DFT results

tetragonal LaMg6Ag2 (P4/mmm, tetragonal)
functional: r²SCAN
worst-axis ρ_0λ: 19.6 ×10⁻¹⁶ Ω m²

C8H22I6N2 (P-1)
functional: r2SCAN+rVV10
5p orbital population per I atom (occupied states): 5.2
band center ε_5p − E_VBM of occupied I states: -1.29 eV

monoclinic C3H2K2O5 (P2_1/c, monoclinic)
functional: HSE
theoretical band gap: 6.6 eV

orthorhombic ScCo5Zn7 (Imm2, orthorhombic)
functional: r²SCAN
average Sc Bader charge: 1.61 e
average Co Bader charge: -0.28 e
average Zn Bader charge: -0.03 e

tetragonal SrPdCuSb2 (I-4m2, tetragonal)
functional: r²SCAN
average volume per atom: 23 Å^3/atom

HfZr3In2C2 (P3m1)
functional: r²SCAN
theoretical band gap: 0.0 eV

Ca2Pt3AgAl4 (P-4m2)
functional: r²SCAN
plasma frequency ω_p: 4.65 eV
rms Fermi velocity ⟨v_F²⟩^(1/2): 5.55 ×10⁵ m/s
λ × ρ_0: 13.5 ×10⁻¹⁶ Ω m²
plasma frequency along the direction where it is lowest: 3.61 eV
largest principal plasma frequency: 5.10 eV
ρλ along the most favorable axis: 11.0 ×10⁻¹⁶ Ω m²

orthorhombic LaIrAl4 (Cmcm, orthorhombic)
functional: r²SCAN
imaginary part of the interband dielectric function at 0.5 eV: 50
imaginary part of the interband dielectric function at 0.75 eV: 52
imaginary part of the interband dielectric function at 1 eV: 39
imaginary part of the interband dielectric function at 1.25 eV: 32
imaginary part of the interband dielectric function at 1.5 eV: 28
imaginary part of the interband dielectric function at 2 eV: 17